tetragonal LiAu5Al intermetallic (space group P4/mmm, no. 123) was studied in r2SCAN, where its ρ_ph(300 K) in the ab plane equals 9.037 uOhm cm, its phonon contribution to the c-axis resistivity at room temperature equals 9.297 uOhm cm, its EPC constant λ equals 0.389 and its electron mean free path at room temperature equals 13.02 nm.
Within mBEEF, SrCaGaSbO6 (space group I-4) (remark: doubtful) is found to have a direction-averaged hole mass m_h (harmonic mean) of 1.458 m_0.